Simulation summary

cubic SrCl2(111) on a hexagonal WS2(0001) substrate by r2SCAN+rVV10 => ideal work of separation 0.195 J/m2, minimum atom–atom distance between film and substrate 3.35 Å, interface dipole Δ -0.0239 eV
cubic VN(100) on a cubic CaS(100) substrate by r2SCAN+rVV10 (remark: this method failed a lab check: work of separation) => ideal work of separation 0.574 J/m2
hexagonal Ru(10-11) on a tetragonal HfSiO4(110) substrate by r2SCAN+rVV10 => minimum atom–atom distance between film and substrate 2.05 Å, interface dipole Δ 0.0748 eV
cubic TaN(100) on a tetragonal Sr2TiO4(001) substrate by r2SCAN+rVV10 (remark: this method failed a lab check: work of separation) => ideal work of separation 1.07 J/m2
C2/m Y2Si2O7(110) on C2/m In2Ge2O7(110) by r2SCAN+rVV10 => ideal work of separation 2.32 J/m2, minimum atom–atom distance between film and substrate 2.22 Å, interface dipole Δ -1.29 eV
film of hexagonal Si3N4(0001) on cubic GaP(111)B by r2SCAN+rVV10 with HSE06 band edges => valence band offset (Si3N4 relative to GaP) -1.08 eV, conduction band offset (Si3N4 relative to GaP) 2.50 eV
interface of In0.9375Ga0.0625As with InP, strained to In0.625Al0.375As (001) by HSE06 + SOC => conduction band offset (InP relative to In0.9375Ga0.0625As) 0.462 eV, valence band offset (In0.9375Ga0.0625As relative to InP) 0.505 eV, calculated Eg(In0.9375Ga0.0625As) 0.341 eV, calculated Eg(InP) 1.31 eV
film of cubic SnTe(100) on cubic NaI(100) by r2SCAN+rVV10 with HSE06 band edges => valence band offset (SnTe relative to NaI) 2.40 eV, conduction band offset (SnTe relative to NaI) -1.81 eV